Computed values

Within PBEsol ΔSCF on r2SCAN+rVV10 geometries, a C atom (in C4H13N2Si; bonded to 3 H and N; one of 4 alike) of the adsorbed product of the step O-H* + SiH(NMe2)3 → O-SiH(NMe2)2* + HNMe2 on hydroxylated monoclinic HfO2(-111), with 2.3 terminal OH, 2.3 bridging OH and 2.3 H2O per nm² (coverage 0.76 per nm²) (remark: its lab check passed, but had no case like this; the product may have lower forms) is found to have a binding energy E$_b$ of the carbon 1s level with respect to the vacuum level of the surface without adsorbates (calibrated to one measured line) of 290.21 eV.